Calculated properties

Q: What does r²SCAN give for BaNb6ZnO9 [Cm] (close pair)?
A: The electronic density of states near the Fermi level (within about 0.4 eV) is 0.221 states/eV per atom.